DFT results

| crystal | space group | case | theory | remark | result |
|---|---|---|---|---|---|
| a single Ru adatom on Ru(0001) with Pt in a quarter of its top layer | - | - | r2SCAN+rVV10 | the added element's arrangement is assumed | nearest Ru neighbor distance at the minimum-energy binding site 2.34 angstrom; adatom height at the lowest-energy site, relative to the outermost atom of the clean surface 1.52 angstrom; Bader charge in the most favourable adsorption site 0.01 e; absolute Hirshfeld spin moment of the adatom at its most stable site 0.00 Bohr magnetons |
| α-SnO | P4/nmm | Nb on Sn's site | DD-RSH-CAM | this method missed its lab check | lower end of the stable charge-state range 0.00 e |
| OH adsorbed on amorphous HfO2 with 6.7 OH per nm² | - | coverage 0.84 × 10¹⁴ cm⁻², molecular state | r2SCAN+rVV10 | not checked against measurements; one small patch, and a learned potential made the glass | energy of adsorption, negative when adsorption is favorable -1.65 eV |
| ZnEt2 adsorbed on fluorinated β-Ga2O3(010), with 2.9 terminal F and 8.7 bridging F per nm² | - | coverage 0.73 per nm², reacted: split into ZnC2H5 (on F) and C2H5 (on Ga), 1 Zn-C bond opened | ωB97M-V//r2SCAN+rVV10 | not checked against measurements; the surface is metastable, as it has a lower form; other products may be lower | E_ads for reactive adsorption from the gas phase (negative if exothermic) -2.67 eV |